Ti3V2C3N2 (space group I4/mmm), on the lattice of Hf3V2C3N2 by r2SCAN meta-GGA => density of states within about 0.2 eV of the Fermi energy 0.547 states/eV per atom
SnWSe4 (space group P2/m) by vdW-DF-cx => density of states within about 0.2 eV of the Fermi energy 0.379 states/eV per atom
ZrTiMoPd (space group P4mm) by r2SCAN meta-GGA => density of states within about 0.2 eV of the Fermi energy 0.629 states/eV per atom, mean Fermi velocity ⟨vF⟩ 3.701 10⁵ m/s
MnAu4Mg3 (space group I4/mmm), +2.25% biaxial strain in the (001) plane by r2SCAN meta-GGA => density of states within about 0.2 eV of the Fermi energy 0.313 states/eV per atom, degree of spin polarisation around EF -13.71 %, maximum local spin moment 4.210 Bohr magnetons, strain energy per atom 2.877 meV atom⁻¹, direction-averaged in-plane stress σip (positive for tension) 1.245 GPa
CaZnIn (space group C2/m) by DFT-LDA => density of states within about 0.2 eV of the Fermi energy 0.392 states/eV per atom
Mn2FeIr2CoAl2 (space group P-4m2) by TM => density of states within about 0.2 eV of the Fermi energy 0.656 states/eV per atom, degree of spin polarisation around EF 96.13 %, maximum local spin moment 2.832 Bohr magnetons
AgCu6Ge (space group P-6m2) by MS1 => density of states within about 0.2 eV of the Fermi energy 0.302 states/eV per atom
Ti5Se4 (space group I4/m) by SOGGA => density of states within about 0.2 eV of the Fermi energy 0.705 states/eV per atom
Hf2CSe MAX phase, +2.4% biaxial strain in the (0001) plane by SCAN => density of states within about 0.2 eV of the Fermi energy 0.170 states/eV per atom, strain energy per atom 19.04 meV atom⁻¹, direction-averaged in-plane stress σip (positive for tension) 7.913 GPa
CaFe3O4 (space group Pm-3m), spins up-up-down by DFT-LDA => density of states within about 0.2 eV of the Fermi energy 1.266 states/eV per atom, degree of spin polarisation around EF -9.52 %, maximum local spin moment 3.315 Bohr magnetons, energy referenced to the calculation started from parallel spins 170.7 meV per Fe atom
PbGe3C2 (space group P3m1) by M06-SX (remark: doubtful) => density of states within about 0.2 eV of the Fermi energy 0.091 states/eV per atom
Ti5Ru3 (space group P4/mmm), +0.8% biaxial strain in the (100) plane by TM => density of states within about 0.2 eV of the Fermi energy 0.743 states/eV per atom
PbSn2ZnS4 (space group P2/m) by DFT (PBEsol) => density of states within about 0.2 eV of the Fermi energy 0.096 states/eV per atom
Cr7Ir (space group P4/mmm) by r2SCAN meta-GGA (remark: doubtful) => density of states within about 0.2 eV of the Fermi energy 0.693 states/eV per atom, degree of spin polarisation around EF 89.11 %, maximum local spin moment 2.952 Bohr magnetons
Cu7Ag (space group Fm-3m) by DFT-LDA => density of states within about 0.2 eV of the Fermi energy 0.300 states/eV per atom, G_Hill 69.16 GPa, E_VRH 184.9 GPa, elastic modulus C11 233.9 GPa, elastic modulus C12 165.9 GPa, elastic modulus C44 110.8 GPa
CaMnAsH (space group P4/nmm) by r2SCAN meta-GGA => density of states within about 0.2 eV of the Fermi energy 0.389 states/eV per atom, degree of spin polarisation around EF -16.55 %, maximum local spin moment 2.314 Bohr magnetons
MgCu2ZnO4 (space group Pmm2) by LDA (VWN) => density of states within about 0.2 eV of the Fermi energy 0.400 states/eV per atom, maximum local spin moment 0.000 Bohr magnetons
LaCdIn2Al4 (space group P4/mmm), +3% uniaxial strain along [110] by mBEEF => density of states within about 0.2 eV of the Fermi energy 0.354 states/eV per atom, strain energy per atom 2.515 meV atom⁻¹, uniaxial stress (+ tensile, − compressive) 1.153 GPa
Co2Ag3Al3 (space group P4/mmm), at 10 GPa by r2SCAN+rVV10 => density of states within about 0.2 eV of the Fermi energy 0.340 states/eV per atom, degree of spin polarisation around EF -12.29 %, maximum local spin moment 1.072 Bohr magnetons
PtCu5Al4 (space group P3m1), -1.2% biaxial strain in the (0001) plane by TM (remark: doubtful) => density of states within about 0.2 eV of the Fermi energy 0.298 states/eV per atom
TaNbMo2 (space group Pmmm), -2% biaxial strain in the (010) plane by DFT (PBEsol) => density of states within about 0.2 eV of the Fermi energy 0.634 states/eV per atom, mean Fermi velocity ⟨vF⟩ 7.161 10⁵ m/s, strain energy per atom 14.02 meV atom⁻¹, direction-averaged in-plane stress σip (positive for tension) -7.261 GPa
Hf5Au3 (space group P4/mmm), +4.5% shear strain between [110] and [001] by DFT (PBEsol) => density of states within about 0.2 eV of the Fermi energy 0.693 states/eV per atom, strain energy per atom 8.733 meV atom⁻¹, shearing stress 3.388 GPa
CeFeGa2 (space group Cmcm) by MS0 (remark: doubtful: it relaxed to a cell whose proportions differ from the given one's by over 8%) => density of states within about 0.2 eV of the Fermi energy 0.880 states/eV per atom
CdInN (space group P4/nmm) by MVS => density of states within about 0.2 eV of the Fermi energy 0.128 states/eV per atom
MgCu4Sn (space group F-43m), -1.5% uniaxial strain along [001] by DFT (PBEsol) => density of states within about 0.2 eV of the Fermi energy 0.149 states/eV per atom, strain energy per atom 1.461 meV atom⁻¹, uniaxial stress (+ tensile, − compressive) -2.104 GPa
Sr2Pt3AuGa4 (space group P-4m2), +2% biaxial strain in the (001) plane, other dimensions held by r2SCAN meta-GGA => density of states within about 0.2 eV of the Fermi energy 0.463 states/eV per atom, strain energy per atom 9.427 meV atom⁻¹, direction-averaged in-plane stress σip (positive for tension) 3.616 GPa
MgRuIrSn (space group F-43m) by MS-B86bl => density of states within about 0.2 eV of the Fermi energy 0.339 states/eV per atom, mean Fermi velocity ⟨vF⟩ 7.589 10⁵ m/s
NiZn (space group Pm-3m), on the lattice of NiNb by OFR2 => density of states within about 0.2 eV of the Fermi energy 0.693 states/eV per atom, mean Fermi velocity ⟨vF⟩ 4.242 10⁵ m/s, maximum local spin moment 0.001 Bohr magnetons
EuNiSn3 (space group I4mm), +1.6% biaxial strain in the (001) plane, other dimensions held by DFT (PBEsol) => density of states within about 0.2 eV of the Fermi energy 0.663 states/eV per atom, degree of spin polarisation around EF 45.35 %, maximum local spin moment 6.572 Bohr magnetons, strain energy per atom 5.455 meV atom⁻¹, direction-averaged in-plane stress σip (positive for tension) 2.404 GPa
Pt7Pd (space group Fm-3m), at 12 GPa by HSE06 hybrid DFT => density of states within about 0.2 eV of the Fermi energy 0.940 states/eV per atom
Y2AlSi (space group Amm2) by HSE06 hybrid DFT => density of states within about 0.2 eV of the Fermi energy 0.501 states/eV per atom, mean Fermi velocity ⟨vF⟩ 4.480 10⁵ m/s
RuCo2AlC (space group P4/mmm) by DFT (PBEsol) => density of states within about 0.2 eV of the Fermi energy 0.554 states/eV per atom, degree of spin polarisation around EF -8.66 %, G_Hill 139.2 GPa, E_VRH 353.9 GPa, elastic modulus C11 484.8 GPa, elastic modulus C12 135.9 GPa